Computed values

Within DFT-r2SCAN, Fe4N3 (P-43m) is found to have a maximum magnetic moment on an individual atom of 2.66 Bohr magnetons, a volume magnetization μ0M of 0.00 T, a spin polarization ratio at the Fermi energy (absolute value) of 0.00 % and an energy gain of the FM state over the most stable alternative spin configuration of -169.5 meV per magnetic atom.